Simulation summary

[harmonic transition-state theory on RPBE//rev-vdW-DF2] NH3* → NH2* + H* step on the Al-terminated γ-TiAl(110) slab: log10 of the forward rate constant in s⁻¹ (200 °C) = 2.4, log10 of the forward rate constant in s⁻¹ (300 °C) = 4.1, log10 of the forward rate constant in s⁻¹ (400 °C) = 5.3, log10 of the backward rate constant in s⁻¹ (300 °C, per site at unit coverages) = 0.6, log10 of the reaction probability per collision from the gas (300 °C) = -6.6